{"compound": "D019 MoCo3", "space_group": "P63/mmc", "system": "Fe substituting for Co, 1 in 18", "method": "DFT-PBE", "substitution energy E_sub [eV]": 0.1}
{"compound": "cubic diamond (C)", "system": "(111) slab, 4.1-Å-thick slab passivated with hydrogen", "method": "DFT-r2SCAN", "computed E_g^dir [eV]": 3.487, "expt.": "bulk C (diamond, Fd-3m): smallest direct gap 7.3 eV (298 K)"}
{"compound": "Mg2Ge", "system": "(111) thin film, ≈11-Å-thick layer", "method": "DFT-PBEsol", "ionization potential (IP) [eV]": 3.4}
{"compound": "Ba2N", "space_group": "R-3m", "system": "(11-20) surface, 3.9 Å film", "method": "DFT-PBEsol", "average DOS within approximately ±0.2 eV of the Fermi level [states/eV per atom]": 0.466}
{"compound": "TiAsTe", "space_group": "Immm", "system": "(100) surface, 3.5 Å film", "method": "DFT-PBEsol", "WF [eV]": 4.5}
{"compound": "(11-20)-oriented trigonal PdNiAl3 surface", "space_group": "P3m1, trigonal", "system": "6.1 Å thick", "method": "DFT (LDA)", "WF [eV]": 4.8}
{"compound": "KNa", "space_group": "Pm-3m", "method": "DFT-r2SCAN", "average DOS within approximately ±0.4 eV of the Fermi level [states/eV per atom]": 0.571}
{"compound": "TiW2Se3Te3", "system": "sheet", "method": "DFT-PBE", "remark": "doubtful", "WF [eV]": 4.8}
{"compound": "(110)-oriented rock-salt LaTe surface", "space_group": "Fm-3m, cubic", "system": "11.3 Å thick", "method": "DFT (LDA)", "remark": "doubtful: it includes the strain energy of another functional's geometry", "E_surf [J/m^2]": 0.9}
{"compound": "tetragonal MoO3", "space_group": "P4/nmm, tetragonal", "method": "DFT-PBEsol", "remark": "doubtful", "elastic stiffness c44 [GPa]": 46.43, "ν (Hill average)": 0.245, "polycrystalline longitudinal elastic wave velocity v_l [km/s]": 7.413, "shear sound speed (polycrystalline) [km/s]": 4.305, "Debye temperature Θ_D from the average sound velocity [K]": 589.5, "expt.": "MoO3 (Pnma): Debye temperature 340 K (calorimetric, specific heat)"}
{"compound": "monoclinic ordered Ge1.5Si1.5N4", "space_group": "Pm, monoclinic", "system": "aluminum substituting for germanium (Al_Ge) (site 3 of 3), 1-in-6 replacement", "method": "DFT-PBE", "unit-cell parameter a [angstrom]": 7.920, "unit-cell parameter b [angstrom]": 3.025, "c lattice constant [angstrom]": 7.940, "average of the 4 shortest interatomic distances from the doping site [angstrom]": 1.841, "lattice volume change on a per-atom basis [%]": 0.159}
{"compound": "rhombohedral ScAlO3", "space_group": "R32, rhombohedral", "system": "indium substituting for scandium (In_Sc), 1-in-8 replacement", "method": "DFT-r2SCAN", "computed largest spacing between adjacent energy levels near the Fermi level [eV]": 5.069, "computed electronic gap between occupied and empty levels [eV]": 5.069}